Q: What does r2SCAN+rVV10 with HSE06 band edges give for the LiPd (101̄0)/CsGeI₃ (112̄0) interface, lattice match 2 (remark: this method failed a lab check: a barrier's change between two metals on one substrate)?
A: The φ_Bn is 0.476 eV and the φ_Bp is 0.592 eV.

Task: estimate the r2SCAN+rVV10 result for Cr (110) on Ta-terminated TaN (0001) (tungsten carbide structure).
Answer: work of separation W_sep 5.14 J m⁻², interfacial work of adhesion (bounded above by 2γ of the metal) 5.14 J m⁻², contact angle θ 50.3 deg and separation between the metal and substrate slabs 2.41 Å

Q: What does r2SCAN+rVV10 with HSE06 band edges give for Fm-3m Au(111) on P2/c ScNbO4(010) (remark: this method failed a lab check: a barrier's change between two metals on one substrate)?
A: The φ_Bn is 1.75 eV and the φ_Bp is 3.38 eV.

Task: estimate the DFT (r2SCAN) result for AuIn3O6 (space group P-1).
Answer: average volume per atom 12 Å³/atom